reaction Ir(EtCp)(CO)2* + H* → Ir(CO)2* + EtCpH* on Ir(111), EtCpH: 1-ethylcyclopentadiene
functional: harmonic transition-state theory on r2SCAN+rVV10//rev-vdW-DF2
remark: the same calculation in rev-vdW-DF2 missed its lab check on barriers; the saddle is only one stage's, and another may be higher; DFT didn't follow the whole path
log10 of the forward rate constant in s⁻¹ at 200 °C, per site at unit coverages: -4.4
log10 of the forward rate constant in s⁻¹ at 300 °C, per site at unit coverages: -1.5
log10 of the forward rate constant in s⁻¹ at 400 °C, per site at unit coverages: 0.5
base-10 logarithm of the per-site reverse rate constant in s⁻¹ at 300 °C and unit coverages: 1.3

the reaction Mo(CH2CHCHCH2)3(g) + 3/2 (CH3)3CNH2(g) → Mo(s) + 3/2 CH3C(CH2)CH3(g) + 3 CH3CHCH2(g) + 3/2 CH3CN(g)
functional: ωB97M(2) with measured sublimation enthalpies
remark: the same calculation in ωB97M-V missed its lab check
reaction enthalpy at 298 K: 0.04 eV

α-cristobalite SiO2(101) with 4.9 single silanols per nm², etch step (*O)3Si(NH2) + H2O(g) → (*O)3Si(OH) + NH3(g) (H2O replacing NH2), 1.63 nm² cell
functional: r2SCAN+rVV10
remark: not checked against measurements
initial-state adsorption energy Ead (negative for binding): -0.76 eV
ΔE (separated reactants → separated products): -0.32 eV
energy of the separated products relative to the separated reactants for the best site found: -0.41 eV
adsorbed product complex energy with respect to the isolated reactants: -0.61 eV
E_des of the gaseous product: 0.30 eV

amorphous InGaZnO_x (In/Ga/Zn molar ratio 4/2/3), O atom (bonded to 1 In and 3 Zn; 3.25 Å from the defect) at interstitial H (charge -1; as a hydroxyl; nearest metals Zn at 2.4 Å, Ga at 2.5 Å, Zn at 3.0 Å, In at 3.2 Å and Ga at 3.3 Å)
functional: LAK on r2SCAN geometries
remark: such values missed their lab check; a learned potential made the glass; it may ionize in a larger cell; metals trap two of the electrons, and in HSE06 such forms are almost never as stable as charge +1; includes a lasting rearrangement of the glass; the sign means little, as η is near 1
¹⁷O C_Q: -1.66 MHz

the gas-phase reaction Al(CH3CH(CH2)CH3)2Cp → AlH(CH3CH(CH2)CH3)Cp + CH3C(CH2)CH3
functional: optB88-vdW//PBE0-D3(BJ)
remark: the same calculation in ωB97M-V missed its lab check on main-group barriers
one-step enthalpy of activation, 298 K: 105.2 kJ mol⁻¹

diamond cubic Si (Fd-3m), B on Si's site next to interstitial Mn, in its lowest form at each charge
functional: HSE06
minimum eigenvalue of the elastic dipole tensor P(q = +1), electron chemical potential at the VBM (positive for a defect that expands the host): -6.0 eV
intermediate principal value of the force dipole tensor (elastic dipole, positive for dilation of the crystal) in the +1 charge state, EF at the valence band top: -3.0 eV
highest principal component of the elastic dipole tensor, P_max (charge state +1, Fermi level at the valence band maximum, positive for expansion of the host): -3.0 eV

wurtzite Al0.75Sc0.25N with 12.5% Mg on the cation sublattice compensated by V_N on 4.17% of N sites, relaxed lattice parameters and positions (zero stress), one Al30Sc12Mg6N46 SQS, no configurational averaging
functional: r2SCAN
longitudinal acoustic velocity along c (open circuit): 8.62 km s⁻¹

WB4 (P63/mmc)
functional: rev-vdW-DF2
minimum B-B distance: 1.724 angstrom
nearest B–W separation: 2.242 angstrom
minimum W-W distance: 2.951 angstrom

gas-phase dissociative ionization e⁻ + Hguan → CH3CHNHC(N(CH3)2)NCH(CH3)2 + CH3⁺ + 2 e⁻, parent molecule: N,N'-diisopropyl-N'',N''-dimethylguanidine
functional: PBE0-D3(BJ)//ωB97X-D3(BJ)
thermochemical threshold Eth(0 K): 13.33 eV

HfZrO4 (Pc), interstitial N, polar orthorhombic phase, Hf and Zr in alternate (001) planes, charge +2, spin 1/2, about C1 symmetry, nucleus: O with 2 Hf at 2.14 to 2.30 Å, 2 Zr at 2.20 to 2.21 Å and 1 N at 2.36 Å, 2.36 Å from the atom with the most spin
functional: HSE06
Np↑ − Np↓ in the atom's PAW sphere: 0.028 electrons

ZrO2 with the monoclinic P21/c structure and dual cation substitution by La (6.25%) and Ta (6.25%), lattice-matched to the polar phase's (001) plane under -2% biaxial strain, own minimum-energy orientation, cation disorder from a single Zr28La2Ta2O64 SQS
functional: PBEsol
remark: not checked against measurements
mean static relative permittivity at constant strain: 21.3
static relative permittivity perpendicular to the film plane, strain held fixed, long axis along the normal and twofold axis lying in the plane: 17.5
average high-frequency dielectric constant ε∞: 5.34
minimum principal value of the static relative permittivity tensor at fixed strain: 17.4
median principal value of the static relative permittivity tensor, constant strain: 22.0
largest eigenvalue of the static dielectric tensor at fixed strain: 24.5

aqueous Si–O hydrolysis (cluster: Si(OH)2F-OSiH3, model for: SiO2, reagent: H2O, assisting species: NH3), 3 added explicit waters, c(etchant) = 1 mol/L, along the associative path
functional: ωB97M-V/C-PCM//B3LYP-D4
remark: this method missed its lab check; the change with temperature is unreliable
log10 of the Eyring rate constant per bond (s⁻¹) at 80 °C and 1 M etchant: 3.5